## Li2CoGeO4 (No. 7)
r²SCAN+U results
effective mass of electrons: 0.48 m_0

## SnSb2Te4 (No. 166)
r²SCAN+rVV10 results
Sn 5s PDOS per atom integrated over occupied states: 1.9
centre of gravity of the occupied Sn 5s states with respect to the top of the valence band: -6.38 eV
Sn 5p PDOS per atom integrated over occupied states: 2.0
Sb 5s PDOS per atom integrated over occupied states: 1.9
centre of gravity of the occupied Sb 5s states with respect to the top of the valence band: -9.23 eV
Sb 5p PDOS per atom integrated over occupied states: 2.8